| Crystal | Symmetry | System | Functional | Result |
|---|---|---|---|---|
| HfZrB₄ | Immm, orthorhombic | with the lattice vectors of HfTaB₄ | r2SCAN meta-GGA | average nearest-neighbour interatomic distance 2.018 Å; average Zr-site bond length (12 nearest neighbors) 2.468 Å |
| Pb₅Se₄Te | R3m, rhombohedral | with the lattice vectors of Hg₅Se₄Te | r2SCAN meta-GGA | average nearest-neighbour interatomic distance 2.784 Å; average Pb-site bond length (4 nearest neighbors) 2.832 Å |
| InGaAsSb | Pmm2, orthorhombic | uniaxially strained by -4.5% along [100], zero transverse strain | r2SCAN meta-GGA | average nearest-neighbour interatomic distance 2.576 Å; shortest Ga–neighbor distance in the first coordination shell 2.463 Å; longest center-to-vertex distance in the Ga coordination polyhedron 2.621 Å |
| sphalerite (zinc sulphide) | - | [110], [001] shear strain component = +3% | r2SCAN meta-GGA | average nearest-neighbour interatomic distance 2.324 Å; shortest Zn–neighbor distance in the first coordination shell 2.324 Å; longest center-to-vertex distance in the Zn coordination polyhedron 2.343 Å |
| sinoite (disilicon dinitride oxide) | - | [001], [100] shear strain component = +2.25% | r2SCAN meta-GGA | average nearest-neighbour interatomic distance 1.663 Å; shortest Si–neighbor distance in the first coordination shell 1.624 Å; longest center-to-vertex distance in the Si coordination polyhedron 1.731 Å |
| Pt₂Cu₃Al₃ | P6̄2m, hexagonal | with the lattice vectors of Ni₂Cu₃Al₃ | r2SCAN meta-GGA | average nearest-neighbour interatomic distance 2.447 Å; average Pt-site bond length (11 nearest neighbors) 2.546 Å |
| Na₂SrPbBr₆ | R3, rhombohedral | with the lattice vectors of Na₂SrPbCl₆ | r2SCAN meta-GGA | average nearest-neighbour interatomic distance 2.771 Å; average Br-site bond length (4 nearest neighbors) 2.874 Å |
| Cu2HgGeSe2Te2 | Fmm2 | +1.6% biaxial strain in the (010) plane, other dimensions held | r2SCAN meta-GGA | average nearest-neighbour interatomic distance 2.532 Å; shortest Te–neighbor distance in the first coordination shell 2.584 Å; longest center-to-vertex distance in the Te coordination polyhedron 2.812 Å |
| MgIn₂GeN₄ | I4̄2m, tetragonal | with the lattice vectors of MgIn₂SnN₄ | HSE06 hybrid DFT | average nearest-neighbour interatomic distance 2.021 Å; average Ge-site bond length (4 nearest neighbors) 1.917 Å |
| SrZnAsI | R3̄m, rhombohedral | with the lattice vectors of CaZnAsI | HSE06+D3 | average nearest-neighbour interatomic distance 2.839 Å; average Sr-site bond length (6 nearest neighbors) 3.135 Å |
| AgYAl | P6₃/mmc, hexagonal | with the lattice vectors of MgYAl | r2SCAN meta-GGA | average nearest-neighbour interatomic distance 2.939 Å; average Ag-site bond length (3 nearest neighbors) 2.765 Å |
| nickel metasilicate | R3̄, rhombohedral | uniaxially strained by -2.25% along [0001], zero transverse strain | HSE06 hybrid DFT | average nearest-neighbour interatomic distance 1.798 Å; shortest Si–neighbor distance in the first coordination shell 1.751 Å; longest center-to-vertex distance in the Si coordination polyhedron 1.812 Å |
| Sr₃GeN₃ | R3̄, rhombohedral | with the lattice vectors of Ca₃GeN₃ | r2SCAN meta-GGA | average nearest-neighbour interatomic distance 2.111 Å; average Sr-site bond length (4 nearest neighbors) 2.506 Å |
| beta-silver aluminum oxide | - | [001], [010] shear strain component = +1.2% | r2SCAN meta-GGA | average nearest-neighbour interatomic distance 1.904 Å; shortest Ag–neighbor distance in the first coordination shell 2.339 Å; longest center-to-vertex distance in the Ag coordination polyhedron 2.501 Å |
| PdCu₂ | C2/m, monoclinic | uniaxially strained by +2.4% along [100], zero transverse strain | r2SCAN meta-GGA | average nearest-neighbour interatomic distance 2.574 Å; shortest Cu–neighbor distance in the first coordination shell 2.560 Å; longest center-to-vertex distance in the Cu coordination polyhedron 2.697 Å |
| Mg₂Pd₂Sn | Immm, orthorhombic | with the lattice vectors of Mg₂Pd₂Ga | r2SCAN meta-GGA | average nearest-neighbour interatomic distance 2.628 Å; average Sn-site bond length (4 nearest neighbors) 2.518 Å |
| magnesium metatitanate | Cmcm, orthorhombic | with the lattice vectors of MgSiO₃ | HSE06 hybrid DFT | average nearest-neighbour interatomic distance 1.886 Å; average Ti-site bond length (6 nearest neighbors) 1.877 Å |
| ErFe2Si2 | I4/mmm | +2% biaxial strain in the (001) plane, other dimensions held | DFT (PBEsol) | average nearest-neighbour interatomic distance 2.427 Å; shortest Fe–neighbor distance in the first coordination shell 2.263 Å; longest center-to-vertex distance in the Fe coordination polyhedron 2.263 Å |
| AgCuAl₂S₄ | I4̄2m, tetragonal | with the lattice vectors of AgCuAl₂Se₄ | r2SCAN meta-GGA | average nearest-neighbour interatomic distance 2.423 Å; average S-site bond length (4 nearest neighbors) 2.471 Å |
| LaCuSn | P6₃mc, hexagonal | with the lattice vectors of LaAuSn | DFT (PBEsol) | average nearest-neighbour interatomic distance 2.913 Å; average Cu-site bond length (10 nearest neighbors) 3.197 Å |
| FePdCu₂ | P4mm, tetragonal | uniaxially strained by +2% along [100], zero transverse strain | r2SCAN meta-GGA | average nearest-neighbour interatomic distance 2.561 Å; shortest Fe–neighbor distance in the first coordination shell 2.578 Å; longest center-to-vertex distance in the Fe coordination polyhedron 2.730 Å |
| Al2S3 | Imm2 | on the lattice of Al2Se3 | r2SCAN meta-GGA | average nearest-neighbour interatomic distance 2.247 Å; mean first-shell distance at the S site 2.300 Å |
| Na₂ScO₆Br | R3̄, rhombohedral | with the lattice vectors of Na₂ScO₆I | HSE06 hybrid DFT | average nearest-neighbour interatomic distance 1.953 Å; average Br-site bond length (6 nearest neighbors) 1.782 Å |
| LaPt₂Cd₂ | I4/mmm, tetragonal | with the lattice vectors of LaPt₂Sn₂ | r2SCAN meta-GGA | average nearest-neighbour interatomic distance 2.794 Å; average Cd-site bond length (4 nearest neighbors) 2.709 Å |